{"compound": "Ti substituting for Cu at the Σ5 (310)[001] symmetric tilt grain boundary in θ-CuAl2", "system": "1.1 solute atoms per nm²", "method": "r2SCAN", "remark": "not checked against measurements; may include another fault beside the boundary; a lower, rearranged form isn't counted", "segregation energy from the same sort of site in bulk CuAl₂ (negative if bound) at the most stable site [eV]": -0.47}